rigid-ion Morse (force field) gives SrMgO2 (space group No. 63) a volume of 14.2 Å³/atom. r2SCAN meta-GGA gives TaAsP (space group No. 13) a volume of 17.0 Å³/atom. DFT (PBEsol) gives PbMgSe2 (space group No. 123) a volume of 24.9 Å³/atom. r2SCAN meta-GGA predicts that Zr2MnZn (space group No. 123) has a volume of 17.1 Å³/atom. r2SCAN meta-GGA gives TaWMo4CuIr (space group No. 25) a volume of 15.3 Å³/atom. HSE06 hybrid DFT gives Ca4H6BrCl (space group C2/m) (-1.5% uniaxial strain along [010]) a volume of 14.6 Å³/atom. r2SCAN meta-GGA predicts that Ca3GeO5 (space group No. 140) has a volume of 12.8 Å³/atom. r2SCAN meta-GGA gives BaMgCu2P2 (space group P-3m1) (-1.5% biaxial strain in the (10-10) plane) a volume of 18.3 Å³/atom.